Calculated properties

We ran PBE on NbW₂Mo₂ in #69 ([100] axis strained uniaxially by -1%) and found that its lattice constant a is 3.160 Å, its lattice constant b is 4.530 Å, its lattice constant c is 22.73 Å, its density is 13.32 g/cm³, its mean distance to the nearest neighbour is 2.736 Å and its shortest distance from W to its first shell of neighbours is 2.730 Å.
When a sheet of Si2AsP (+1% biaxial strain in its plane) is calculated with AM05, the electron affinity is 3.74 eV.
When Cd₄SSe₂Te in #8 is calculated with LDA, the volume is 27.9 Å³/atom.
We ran GLLB-SC on cubic BaTiO₃ ((110)-plane biaxial strain: -4.5%, cell clamped out of plane) and found that its hole mass (harmonic mean over directions) is 0.622 m_e.
When Pb₆S₅Se in #164 ((0001)-plane biaxial strain: +4.5%, cell clamped out of plane) is calculated with PBE, the hole mass (harmonic mean over directions) is 0.191 m_e, the energy relative to the unstrained cell is 36.41 meV/atom and the mean in-plane stress, positive in tension is 4.334 GPa.
We ran PET-MAD-S 1.6 (machine-learned potential) on TaNb2CN2 in P-6m2 and found that its lowest optical phonon at the zone centre (negative if imaginary) is 127.5 cm⁻¹.
When TaW₃Mo₂ in #8 ([010] axis strained uniaxially by -3%) is calculated with r²SCAN, the longest distance from Mo to its first shell of neighbours is 2.793 Å and the mean transverse strain is 0.998 %.
We ran revPBE on Ga₃NSb₂ in #119 and found that its density of states within about 0.2 eV of the Fermi level is 0.321 states/eV per atom.